Computed values

Q: What does r²SCAN+D3(BJ) give for YVO<sub>4</sub> (space group I4<sub>1</sub>/amd)?
A: The mean clamped-ion dielectric constant is 3.976, the orientationally averaged refractive index in the long-wavelength limit is 1.994 and the birefringence n<sub>∥</sub> − n<sub>⊥</sub> relative to the optic axis is 0.187.
Measurements on it find a refractive index of 2.1 (tetragonal, single crystal, average index) and a size of the birefringence of 0.23 (tetragonal, single crystal, at 589 nm).

Q: What does HSE give for epsilon-In<sub>2</sub>S<sub>3</sub> (biaxially strained by -3% in the (11-20) plane)?
A: The theoretical minimum direct energy gap is 1.812 eV, the energy relative to the unstrained structure is 15.64 meV/atom and the average in-plane stress (σ<sub>xx</sub> + σ<sub>yy</sub>)/2 (tensile > 0) is -3.875 GPa.
In the lab, unstrained In2S3 (β, I41/amd) shows a smallest direct gap of 2.03 eV (300 K, optical).

Q: What does MACE-MPA-0 (machine-learned potential) give for Sr<sub>3</sub>Al<sub>2</sub>As<sub>4</sub> (space group C2/c) (external pressure of 0.5 GPa)?
A: The atomic volume is 27 Å3/atom.

Task: estimate the r²SCAN result for CaO<sub>2</sub> (space group Cmcm) (biaxially strained by -1.5% in the (001) plane).
Answer: energy relative to the unstrained structure 4.132 meV/atom and average in-plane stress (σ<sub>xx</sub> + σ<sub>yy</sub>)/2 (tensile > 0) -2.820 GPa